DFT (LDA) gives a neutral P vacancy in GaAlPSb in R3m (28-atom cell) a calculated energy gap between occupied and unoccupied states of 0.000 eV.
rVV10 gives monoclinic SnPt₃S₄Se₄ in P2/m, no. 10 a calculated energy gap between occupied and unoccupied states of 0.142 eV.
WC predicts that a neutral Pd vacancy in Ag2PdO2 in Immm (35-atom cell) has a calculated energy gap between occupied and unoccupied states of 0.000 eV.
r²SCAN+D3(BJ) gives laitakarite (Bi₄Se₃) a calculated energy gap between occupied and unoccupied states of 0.157 eV.
DFT (LDA) predicts that the Ir_Fe defect in orthorhombic FeAs₂ in Pnnm, no. 58 (1 in 8) (remark: doubtful: the moment doesn't fit the electron count, so bands are partly filled on this k-mesh) has a calculated energy gap between occupied and unoccupied states of 0.000 eV.
DFT-PBE gives the neutral Geᵢ defect in monoclinic Ge₂SSe in Cm, no. 8 (36-atom cell) a calculated energy gap between occupied and unoccupied states of 0.000 eV.
DFT-PBE predicts that the Be_Ga defect (site 2 of 2) in monoclinic In₂Ga₃Sb₅ in C2, no. 5 (1 in 9) has a calculated energy gap between occupied and unoccupied states of 0.000 eV.
DFT (r2SCAN) gives the neutral V_Te defect (next to 3 Ge and 3 Sb) in rhombohedral GeBiSbTe₄ in R3m, no. 160 (28-atom cell) a calculated energy gap between occupied and unoccupied states of 0.065 eV.